Simulation summary

Compound  Space group  Theory  Result
Tl2AgInF6  Fm-3m  DFT-r2SCAN  energy spacing of the two uppermost valence bands 0.00 eV
K2SnP2  Ibam  r²SCAN+rVV10  V$_{zz}$(P) -8.22 ×10²¹ V/m²; η$_Q$(P) 0.70